With DFT (PBEsol), we obtain for the (111) surface of cubic cesium hexabromotungstate(IV) [Fm-3m] (12.2 Å film) a specific surface energy of 0.08 J m⁻².

With hybrid DFT (HSE06), we obtain for the (100) surface of FeIr2Ni8 [C2/m] (12.3 Å film) (remark: doubtful: it includes the strain energy of another functional's geometry) a specific surface energy of 2.49 J m⁻².

With DFT (PBEsol), we obtain for an orthorhombic Pb₃SeTe₂(001) slab [Immm] (20.1 Å film) a specific surface energy of 0.41 J m⁻².

Calculations on a hexagonal Rh₃Cu(11-20) slab [P-6m2] (6.7 Å film) with hybrid DFT (HSE06) (remark: doubtful: it includes the strain energy of another functional's geometry) yield a specific surface energy of 2.21 J m⁻².

Calculations on the (001) surface of ZrIn2 [I41/amd] (13.6 Å film) with DFT (r2SCAN) yield a specific surface energy of 1.11 J m⁻².

Calculations on a double perovskite Sr₂InReO₆(010) slab (11.5 Å film) with DFT (r2SCAN) yield a specific surface energy of 1.32 J m⁻².

With DFT (r2SCAN), we obtain for a monoclinic Pd₂TeSe₂S(100) slab [P2₁] (18.3 Å film) (remark: doubtful: it includes the strain energy of another functional's geometry) a specific surface energy of 0.43 J m⁻².

Calculations on an orthorhombic Rh₂Sn(110) slab [Pnma] (6.7 Å film) with HSE12 (remark: doubtful: it includes the strain energy of another functional's geometry) yield a specific surface energy of 1.81 J m⁻².

With r²SCAN+D3(BJ)-ATM, we obtain for an orthorhombic LaYPd₂In₄(010) slab [Amm2] (11.4 Å film) (remark: doubtful: it includes the strain energy of another functional's geometry) a specific surface energy of 1.26 J m⁻².

With PET-OMat-S (machine-learned potential), we obtain for a tetragonal Ir₄CuGa₃(100) slab [I4/mmm] (10.6 Å film) a specific surface energy of 1.59 J m⁻².

With r²SCAN+SOC, we obtain for the (001) surface of TaRh2 [Cmcm] (7.8 Å film) (remark: doubtful: it includes the strain energy of another functional's geometry) a specific surface energy of 2.71 J m⁻².

With vdW-DF, we obtain for a tetragonal MgLaSi₂(110) slab [I4₁/amd] (7.6 Å film) (remark: doubtful: it includes the strain energy of another functional's geometry) a specific surface energy of 1.01 J m⁻².

Calculations on a tetragonal Rb₂NiCl₅(100) slab [I4mm] (14.1 Å film) with r²SCAN+rVV10 yield a specific surface energy of 0.23 J m⁻².

Calculations on a B19′ TiPd(010) slab (13.6 Å film) with DFT (LDA) (remark: doubtful: it includes the strain energy of another functional's geometry) yield a specific surface energy of 2.18 J m⁻².

With DFT (r2SCAN), we obtain for a tetragonal CoPd₂(001) slab [I4/mmm] (22.2 Å film) a specific surface energy of 1.43 J m⁻².

With r²SCAN+D3(BJ), we obtain for the (010) surface of Pt5PdGe2Si [Amm2] (22.8 Å film) (remark: doubtful: it includes the strain energy of another functional's geometry) a specific surface energy of 1.80 J m⁻².